ZrCl4 adsorbed on bare cubic TaN(100), distorted, coverage 0.65 per nm², intact by r2SCAN+rVV10 (remark: the thin slab distorts; the surface is metastable, as it has a lower form) => min. d(Zr–Ta), adsorbate Zr to surface Ta 2.90 angstrom, min. d(Cl–Ta), adsorbate Cl to surface Ta 2.51 angstrom, min. d(Zr–N), adsorbate Zr to surface N 2.17 angstrom, maximum change in Zr–Cl bond length upon adsorption 0.241 angstrom